DFT results

crystal; space group; method; remark; result
Cu2PSe4; I-42m; HSE06; doubtful: it includes the strain energy of another functional's geometry; formation energy -0.16 eV/atom
Pb8Mg2Te5SSe4; Amm2; HSE06; -; "density 7.268 g/cm³; mean distance to the nearest neighbour 2.883 Å; lattice constant a 6.309 Å; lattice constant b 6.308 Å; lattice constant c 30.91 Å; mean distance from S to its nearest neighbour 2.772 Å"